Calculated properties

We ran r2SCAN meta-GGA on the 36 In atoms in indium gallium oxide (amorphous, 1 In per 1 Ga) (defect-free, melt-quenched sample 5) (remark: not checked against measurements; a learned potential made the glass) and found that its standard deviation of the initial-state In 1s core-level shift across atoms is 0.31 eV, its most negative deviation of the initial-state indium 1s binding energy from its mean is -0.80 eV and its largest upward shift of the In 1s core-level binding energy from its site-averaged value (initial-state model) is 0.65 eV.